DFT results

Calculations on the gas-phase reaction WCp(CO)2(NO) → WCp(CO)2 + NO with CCSD(T)//PBE0-D3(BJ) (remark: not checked against measurements; a ground state's spin is unsure) yield a BDE_298 of 406.4 kJ mol⁻¹.
With transition-state theory on optB88-vdW//r2SCAN+rVV10, we obtain for the reaction SiH4 → SiH3* + H* on bare ruthenium(0001) (in-plane cell area 1.01 nm², pressure of the gas 10 Pa) (remark: r2SCAN+rVV10 missed its lab check on sticking probabilities; a lower, reacted state exists; an upper limit; no saddle was found) a log10 of the reactive uptake coefficient at 250 °C of 0.0.
Calculations on the intermediate in the aqueous cleavage of the Si-N bond of Si(OH)3-NH2 (a cluster model of silicon nitride) by H2PO4⁻ (3 further explicit waters, etchant at 1 mol/L, associative path; at this point: adduct) with ωB97M-V/SMD//B3LYP-D4 yield a Wiberg bond order (WBO) of the silicon–nitrogen bond to the leaving group of 0.41, a charge of the central Si in Knizia's intrinsic atomic orbital scheme of 1.85 e and an IAO-derived partial atomic charge on the N being displaced of -0.77 e.
Calculations on the reaction Mo(CO)6 → Mo(CO)5* + CO on TiN(111) fully covered by F atoms sitting where the next N layer would be (simulation cell cross-section 0.93 nm²) with r2SCAN+rVV10 (remark: not checked against measurements) yield a reaction energy to the adsorbed products, relative to the separated reactants of 0.73 eV, an overall reaction energy, separated reactants to separated products of 0.91 eV and a byproduct desorption energy, E_des of 0.18 eV.
With ωB97M-V//ωB97X-D3(BJ), we obtain for gaseous MgCl(NEt2) (name: chloro(diethylamido)magnesium) a Mg 3s contribution to the orbital occupied by the extra electron at the optimized anion geometry of 59 %, a Cl 3p contribution to the orbital occupied by the extra electron at the optimized anion geometry of 5 %, a residual weight of the relaxed anion's extra-electron orbital after projecting out the occupied free-atom shells of 27 % and an RMS radius of the excess-electron orbital in the relaxed anion of 2.4 angstrom.
With r2SCAN+rVV10//rev-vdW-DF2, we obtain for atomic C adsorbed on Al/Sc-terminated Al3Sc(111) precovered with 13.8 Al per nm² (1.16 nm² cell) (remark: the same calculation in rev-vdW-DF2 missed its lab check on clean surfaces; an adsorbed atom has sunk below the surface) a shift in adsorption energy vs. the clean surface (positive if weaker) of -0.13 eV.
Calculations on the reaction [C6H5S]* + HfCl4 → Cl* + [C6H5S]HfCl3 at a full inhibitor layer of benzenethiol (bound by PhSH + NH2* → C6H5S* + NH3; 3.4 per nm²), less one molecule per cell, on a-Si3N4 slab terminated by NH2 (4.3 nm⁻²) and NH (4.3 nm⁻²) (simulation cell cross-section 1.16 nm²) with ωB97M-V//r2SCAN+rVV10 (remark: not checked against measurements; its edge-sharing tetrahedra may be unusually reactive; one patch of a glass that a learned potential made; the slab has a lower form) yield a reaction energy to the adsorbed products, relative to the separated reactants of -0.98 eV and an overall reaction energy, separated reactants to separated products of 0.66 eV.
With r2SCAN+rVV10, we obtain for h-BN-like AlN with 25% Sc substitution on the cation sublattice, layers constrained to be planar (on a wurtzite-phase (0001) template at +3% epitaxial strain, single quasirandom Al36Sc12N48 supercell) an Al effective coordination number of 4.2, an average bond length of Al of 1.924 angstrom, a Sc effective coordination number of 4.7, an average bond length of Sc of 2.079 angstrom, a N effective coordination number of 4.2 and an average bond length of N of 1.956 angstrom.
Calculations on an O atom (neighbours In at 2.05 Å (which has 5 O), In at 2.09 Å (5 O), In at 2.17 Å (6 O); 2.53 Å from the defect) at an O vacancy holding one H (charge +1; as H on metal; the missing O was bonded to 4 In; nearest metals In at 2.1 Å, In at 2.2 Å, In at 2.2 Å, In at 2.4 Å and Zn at 3.5 Å) in indium zinc oxide (amorphous, 1 In per 1 Zn) with LAK on r2SCAN geometries (remark: such values missed their lab check; a learned potential made the glass) yield a ¹⁷O quadrupole coupling constant (C_Q) of -3.23 MHz and a quadrupolar asymmetry of 0.48.
With LAK ΔSCF on r2SCAN geometries, we obtain for an O atom (neighbours Ga at 1.84 Å (which has 4 O), In at 2.18 Å (6 O), In at 2.20 Å (6 O), Zn at 2.21 Å (4 O)) in a-In–Ga–Zn–O with cation ratio In:Ga:Zn = 5:1:3 (pristine structure from quench run 1) (remark: not checked against measurements; a learned potential made the glass) a ΔEB(O 1s) with respect to the pristine-film O average of 0.62 eV.
With rev-vdW-DF2//PBE0-D3(BJ), we obtain for the gas-phase reaction ZrI4 → ZrI3 + I (remark: not checked against measurements) a 298 K enthalpy of reaction of 338.4 kJ mol⁻¹.
Calculations on the gas-phase dissociative ionization e⁻ + InMe(NHMe) → In(NHMe) + CH3⁺ + 2 e⁻ with PBE0-D3(BJ)//ωB97X-D3(BJ) (remark: not checked against measurements) yield a thermodynamic energy threshold E_thr at 0 K of 10.83 eV.